First-principles data

Crystal & Space group & Case & Functional & Remark & Result \\
\hline
NiSi & Pnma, no. 62 & O bound to the Si vacancy, O with 1 Si and 3 Ni neighbors, incl. Si vacancy formation, μ_O from H$_2$O with H$_2$ as product, μ_Si from pure Si & PBEsol on rescaled r2SCAN geometries & not checked against measurements & energy of solution ΔE$_{sol}$ (ZPE not included) 3.71 eV; heat of solution with the ZPE correction calculated in r2SCAN 3.49 eV \\
a Ga dangling bond (backed by three N) with added F near the interface of Si3N4 on GaN(1-100) & - & 0.6 Å into the GaN from interface 1 & HSE06 & one site in one model; the passivant also bonds to other atoms; this method missed its lab check & isotropic hyperfine coupling constant A$_{iso}$ of the 14N nucleus with the most spin density, charge state +1 22.0 MHz \\
amorphous In-Ga oxide (In:Ga = 1:2) & - & Ga atom (bonded to 4 O at 1.85 to 1.88 Å) (the higher in coupling of 2 such), defect-free, quenched sample 3 & LAK on r2SCAN geometries & such values missed their lab check; a learned potential made the glass & C_Q (e²qQ/h) of ⁷¹Ga 16.5 MHz \\
SeZn & F$\bar{4}$3m, no. 216 & interstitial Cu at the core of the 30° Shockley partial dislocation with Zn core atoms, Burgers vector 1/6⟨112⟩, line along ⟨110⟩, glide plane (111), core structure: glide set, unreconstructed, one defect per 16.0 Å of line & HSE06 on r2SCAN geometries & not checked against measurements & equilibrium charge state q at the dislocation core for E$_F$ = E$_{VBM}$ + E$_g$/2 1 e; most stable charge state in the bulk with the Fermi level at mid-gap 1 e \\
monoclinic O$_2$Zr & P2$_1$/c, no. 14 & Ta$_\text{Zr}$–Mg$_\text{Zr}$, charge 0, spin 1/2, about C1 symmetry, nucleus: Zr with 7 O at 2.06 to 2.26 Å, 2.26 Å from the atom with the most spin & PBEsol on HSE06 geometries & this charge is never the stable one; the isotropic part lacks core polarization & ⁹¹Zr anisotropic hyperfine coupling constant b (A∥ = a + 2b) 0.21 MHz \\
gaseous MoO2Cl & - & name: chlorodioxomolybdenum & binary-encounter-Bethe (BEB) theory on G0W0 levels//ωB97X-D3(BJ) & not checked against measurements & rate coefficient for ionization by electron impact (Maxwell–Boltzmann distribution, k_BT_e = 2 eV) 1.6e-16 m³/s; rate coefficient for ionization by electron impact (Maxwell–Boltzmann distribution, k_BT_e = 3 eV) 1.6e-15 m³/s; rate coefficient for ionization by electron impact (Maxwell–Boltzmann distribution, k_BT_e = 5 eV) 1.2e-14 m³/s; rate coefficient for ionization by electron impact (Maxwell–Boltzmann distribution, k_BT_e = 10 eV) 6.7e-14 m³/s \\
amorphous In-Ga-Zn oxide (In:Ga:Zn = 2:3:1) & - & In atom (bonded to 4 O; to 5 O without the defect; 2.30 Å from the defect) at an O vacancy (charge +2; the missing O was bonded to 1 In, 1 Ga and 1 Zn; nearest metals Zn at 1.7 Å, Ga at 1.9 Å, In at 2.3 Å, Ga at 3.5 Å and Ga at 3.8 Å) & LAK on r2SCAN geometries & such values missed their lab check, which had only other elements; a learned potential made the glass & ¹¹⁵In NMR quadrupolar coupling parameter C_Q 460 MHz \\
interstitial Fe atom in OSG (SiCOH) with two methyl groups per three Si atoms & - & q = -1, midgap Fermi level, mean over the most stable site in each supercell & DD-PBE0 on r2SCAN geometries & not checked against measurements; the glass is a bond-switching model & solution energy referenced to the isolated Fe atom 2.68 eV \\
the gas-phase protolysis ZrCl4 + CH3CH2OH → Zr(CH3CH2O)Cl3 + HCl & - & - & ωB97M-V//ωB97X-D3(BJ) & this method missed its lab check on activation energies & singlet TS enthalpy relative to isolated reactants (T = 298 K) -5.7 kJ/mol \\
4H-SiC & P63mc & interstitial Cl, 4H polytype, charge +1, no free-carrier scattering, averaged over directions & HSE06 (partly with r2SCAN force constants) + T-matrix and Boltzmann transport & the same calculation in r2SCAN missed its lab check on dopants that give free carriers; the defect's scattering is probably a little low & k$_L$ (300 K, defect conc. 1e17 cm⁻³) 470 W m⁻¹ K⁻¹; lattice thermal conductivity at 300 K for a defect concentration of 1 × 10¹⁸ cm⁻³ 457 W m⁻¹ K⁻¹; phonon thermal conductivity at 300 K and a defect density of 1 × 10¹⁹ cm⁻³ 381 W m⁻¹ K⁻¹; lattice thermal conductivity at 300 K for a defect concentration of 1 × 10²⁰ cm⁻³ 221 W m⁻¹ K⁻¹; lattice thermal conductivity κ$_L$ (300 K, 1e21 defects/cm³) 100 W m⁻¹ K⁻¹ \\
diamond cubic Si & - & Se$_\text{Si}$–In$_\text{Si}$, spin magnetic moments of 0 and 1 μB in charge states +1 and 0, respectively & HSE06 & such values missed their lab check & PL FWHM (0 K, electron capture, initial charge +1) 0.06 eV; full width at half maximum of the emission band at 0 K for hole capture at charge 0 0.07 eV \\
reaction Ru(C2H5)Cp(CO)2* → Ru(C2H5)Cp(CO)* + CO* on Ru(10-15) precovered with 8.9 NH per nm² & - & in-plane cell area 1.69 nm² & RPBE//rev-vdW-DF2 & - & TS energy vs. gas-phase reactant 1.60 eV \\
layer of atomic N on the Si-terminated MnP-type RhSi(011) surface & - & cell axes b < a < c, 10.1 N per square nanometre & r2SCAN+rVV10 on rescaled rev-vdW-DF2 geometries & the same calculation in rev-vdW-DF2 missed its lab check on pure metals; metastable, as a structure with a displaced host atom lies over 1 eV lower & mean adsorption energy per N atom, N taken from gaseous NH$_3$ minus 3/2 H$_2$, negative if exothermic 1.43 eV \\
amorphous indium-zinc oxide (5:1 In:Zn) & - & O atom (bonded to 1 In and 3 Zn; 3.23 Å from the defect) at interstitial H (charge +1; as a hydroxyl; nearest metals Zn at 2.4 Å, In at 2.7 Å, In at 2.8 Å, In at 3.0 Å and In at 3.5 Å) & r²SCAN & such values missed their lab check; a learned potential made the glass & oxygen-17 quadrupolar coupling C_Q -2.21 MHz; EFG tensor asymmetry 0.01 \\
amorphous indium gallium zinc oxide with an atomic ratio of In:Ga:Zn = 2:1:1 & - & O atom (neighbours Ga at 1.87 Å (which has 4 O), In at 2.14 Å (6 O), In at 2.24 Å (5 O), In at 2.32 Å (4 O); 2.65 Å from the defect) at an O vacancy with one H 2.9 Å away (charge -1; as H on metal; the missing O was bonded to 2 In, 1 Ga and 1 Zn; the metals nearest to the vacant site are Ga at 1.6 Å, In at 1.9 Å, Zn at 2.3 Å, In at 2.3 Å and Zn at 3.0 Å) & r²SCAN & not checked against measurements; a learned potential made the glass; it may ionize in a larger cell; metals trap two of the electrons, and in HSE06 such forms are almost never as stable as charge +1; without the cell's charged background, about 0.2 eV higher per unit of positive charge; with the core hole its sign may differ & O 1s binding energy shift without final-state effects, relative to the O average in the defect-free film -0.10 eV; O 1s binding energy shift without final-state effects, relative to the same atom in the absence of the defect -0.50 eV \\
amorphous SiO$_2$ surface with a coverage of 4.1 OH/nm² & - & etch step (*O)2SiF2 + ClF3(g) → (*O)SiF3 + *OClF2 (ClF3 breaking the Si-O back bond; once the site has reacted with 1 HF), cleavage of the 1.61 Å bond of the Si initially coordinated by F at 1.57 and 1.58 Å and O at 1.60 and 1.61 Å, cell area 1.45 nm² & r2SCAN+rVV10 & not checked against measurements; one patch of a glass that a learned potential made; one site of one small amorphous model; the surface is metastable, as it has a lower form & pre-reaction adsorption energy (negative = favorable) -0.74 eV; reaction energy ΔE$_r$ (product relative to isolated reactants) -0.71 eV; reaction energy E$_{rxn}$ of product formation at the best site located, referenced to infinitely separated reactants -1.18 eV \\
dissociation of adsorbed SiHBr$_3$ into SiBr$_3$* and H* on Si-terminated Mo$_5$Si$_3$(110) & - & - & harmonic transition-state theory on RPBE//rev-vdW-DF2 & the saddle is mainly another motion than the bond's breaking & log10 of the reverse reaction rate per site in s⁻¹ at unit coverages and 300 °C 6.5; log10 of the reactive sticking coefficient at 300 °C -8.9 \\
the aqueous cleavage of the Si-O bond of Si(CH3)(OH)2-OSiH3 (a cluster model of a low-k organosilicate) by H3PO4 & - & 4 further explicit waters, etchant at 1 mol/L, associative path & ωB97M-V/SMD//B3LYP-D4 & this method missed its lab check; the change with temperature is unreliable & Gibbs free energy barrier at 80 °C (largest rise from the reactants or any preceding minimum) 94.5 kJ/mol; log₁₀(k$_{TST}$/s⁻¹) per bond (80 °C, [etchant] = 1 M) -1.1; Gibbs free energy barrier at 160 °C (largest rise from the reactants or any preceding minimum) 112.3 kJ/mol; log₁₀(k$_{TST}$/s⁻¹) per bond (160 °C, [etchant] = 1 M) -0.6 \\
C & Fd$\bar{3}$m, no. 227 & Cr$_\text{C}$, net charge +1, 1 unpaired e⁻, 1E20 defects/cc, free-carrier scattering omitted & r2SCAN + T-matrix and Boltzmann transport & this method missed its lab check on dopants that give free carriers; leaves out scattering by the defect's spin or reorientation; rough, as its electronic state depends on the k-points; sensitive to a small gap between the defect's levels & average phonon-defect scattering rate at 4 THz due to the mass difference only 0.58 ns⁻¹; average phonon-defect scattering rate at 6 THz due to the mass difference only 4.2 ns⁻¹; average phonon-defect scattering rate at 8 THz due to the mass difference only 24 ns⁻¹; average phonon-defect scattering rate at 12 THz due to the mass difference only 360 ns⁻¹; average phonon-defect scattering rate at 16 THz due to the mass difference only 97 ns⁻¹; average phonon-defect scattering rate at 24 THz due to the mass difference only 74 ns⁻¹ \\
HfO$_4$Zr & Pc, no. 7 & H$_\text{i}$–Y$_\text{Hf}$, alloy with ordered site occupancies, energetically preferred defect structure taken separately for each charge & DD-r2SCAN & not checked against measurements & charge-state +1 relaxation volume, Fermi level pinned to the valence band edge 9.0 Å³; relaxation volume in charge state +1 with the Fermi level at the conduction band minimum 11.2 Å³ \\
α-Al$_2$O$_3$ & - & V$_\text{Al}$–Hf$_\text{Al}$, charge 0, spin 1, about C1 symmetry, nucleus: O with 4 Al at 1.85 to 2.10 Å, 5.55 Å from the atom with the most spin & HSE06 & - & isotropic ¹⁷O hyperfine constant A$_{iso}$ -17.9 MHz; electron–nuclear dipolar coupling constant T for ¹⁷O (A∥ = A$_{iso}$ + 2T) -12.3 MHz; quadrupolar coupling constant χ of oxygen-17 3.50 MHz; asymmetry parameter of the electric-field-gradient (EFG) tensor 0.73; N↑ − N↓ in the atom's Voronoi cell 0.141 electrons; s-projected spin magnetization within the atom's PAW sphere 0.005 electrons \\
clean Al(111) single-crystal surface & - & ordered monolayer of the phosphonic acid C12H11O3P (R-PO(OH)2 → RPO3H* + ½ H2, R = biphenyl-4-yl), coverage 4.84 molecules nm⁻², 2 per surface cell & rev-vdW-DF2 & this kind of calculation missed its lab check; such tilts were far too large & tail tilt ⟨θ⟩ from the surface normal 8.5 ° \\
As–As bonded As dangling bond with two further Ga back-bonds, close to the Al$_2$O$_3$-on-As-terminated GaAs(001) interface & - & 1.6 Å into the GaAs from interface 2, the lower As-terminated (001) face of GaAs against Al2O3, total charge 0, reaction: among the atoms of As-H + HF, a step that breaks As-H, As-H, Ga-As and Al-F and forms As-As, As-H, Ga-H, Al-F, O-Al and Al-F & RPBE & one path at one site in one model; an end point may not be fully relaxed; not checked against measurements & E$_{final}$ − [E(isolated neutral passivated site) + E(HF, gas)] -0.49 eV \\
exchange reaction WO$_2$Cl$_2$(g) + In(CH$_3$)$_3$(g) → WO$_2$(CH$_3$)Cl(g) + In(CH$_3$)$_2$Cl(g) & - & - & ωB97M-V//ωB97X-D3(BJ) & not checked against measurements; DFT didn't confirm the whole path; a lower saddle may exist; part of the path wasn't followed, so the barrier may be higher & H(TS) − ΣH(isolated reactants) at 298 K for the singlet path -12.9 kJ/mol \\
amorphous Ga-Zn oxide (Ga:Zn = 2:1) & - & Ga atom (bonded to 5 O; to 4 O without the defect; 3.58 Å from the defect) at an O vacancy (charge +2; the missing O was bonded to 2 Ga and 1 Zn; nearest metals Ga at 1.9 Å, Ga at 2.2 Å, Zn at 2.5 Å, Ga at 3.4 Å and Ga at 3.5 Å) & HSE06 on r2SCAN geometries & such values missed their lab check; a learned potential made the glass & C_Q (e²qQ/h) of ⁷¹Ga -16.8 MHz \\
amorphous Hf$_2$Si$_2$O$_5$N$_2$ network & - & one H2O molecule, energetically preferred site in one glass model, centered 2.21 Å from the nearest atom of the unperturbed network, closest approach H–O at 1.48 Å & r2SCAN+rVV10 & not checked against measurements; a learned potential made the glass; for the intact gas, which may also react with the glass & E$_{sol}$ (vs. free gas, < 0 if bound) -1.35 eV; ZPE term in the dissolution energy 0.11 eV \\
earliest transition state on the aqueous OH⁻ + N(CH$_3$)$_4$⁺ reaction path that cleaves the Si-N bond of the silicon nitride cluster Si(NHSiH$_3$)(NH$_2$)$_2$-NHSiH$_3$ & - & 3 further explicit waters, etchant at 1 mol/L, its parts already together, associative path; at this point: Si-O forms & ωB97M-V/SMD//B3LYP-D4 & - & Wiberg bond order (WBO) of the silicon–nitrogen bond to the leaving group 0.75; central Si atomic charge (IAO) 1.71 e; partial charge on the leaving nitrogen from intrinsic atomic orbital analysis -1.18 e; Wiberg index for the partially formed Si-O bond 0.16 \\
the reaction Al(N(CH3)2)(iPr-amd)* → Al(iPr-amd)* + N(CH3)2* on Al/Cu-terminated η2-CuAl(001) (axes b < c < a) & - & iPr-amd: N,N'-diisopropylacetamidinate & rev-vdW-DF2 & - & Al–N distance in the transition state, breaking bond 3.26 angstrom; imaginary frequency of the transition state (magnitude, rigid slab) 81 cm-1; net charge on the adsorbate at the saddle point (Bader partitioning) -0.04 e; ΔZPE‡ (forward) -0.07 eV \\
wurtzite ZnO with scandium substituted on 8.33% of cation sites and a compensating cation-vacancy concentration of 4.17% of cation sites & - & zero external stress, single Zn$_{42}$Sc$_4$O$_{48}$ SQS cell, lowest-lying free (unconstrained) switching path found, 48-f.u. cell & r²SCAN & not checked against measurements & switching barrier E$_b$ 39.9 meV per formula unit \\
activated complex in the gas-phase protolytic reaction between Hf(CH$_3$O)$_2$(OH)$_2$ and H$_2$O that yields Hf(CH$_3$O)(OH)$_3$ and CH$_3$OH & - & singlet PES & ωB97X-D3(BJ) & - & interatomic distance R(H-O) of the incipient bond 1.17 angstrom; Mayer bond order of the forming H-O bond 0.51 \\
the gas-phase dissociative electron attachment e⁻ + Mo(NtBu)Br → Mo(NtBu) + Br⁻ & - & - & CCSD(T)//ωB97X-D3(BJ) & not checked against measurements; some of this molecule's thresholds have a large triples correction; a ground state's spin is unsure; spin-contaminated & minimum energy thermochemically required for the reaction at 0 K 1.08 eV \\
monoclinic HfO$_2$ & P2$_1$/c, no. 14 & Ag$_\text{Hf}$, charge +2, spin 1/2, about C1 symmetry, nucleus: O with 1 Ag at 2.10 Å and 3 Hf at 2.23 to 2.50 Å, 2.56 Å from the atom with the most spin & HSE06 & - & smallest-magnitude principal value of the ¹⁷O hyperfine tensor -1.73 MHz; intermediate-magnitude principal value of the ¹⁷O hyperfine tensor -8.09 MHz; ¹⁷O principal hyperfine coupling constant (largest in magnitude) -36.0 MHz; core-polarization contribution to the ¹⁷O isotropic hyperfine coupling constant 11.2 MHz \\